Crystal	Space group	Functional	H adsorption energy (HSE06) [eV]
(001)-oriented tetragonal Mo2B surface	I4/mcm, #140	the study of adsorption in HSE06 (starting from r2SCAN's structures)	-1.077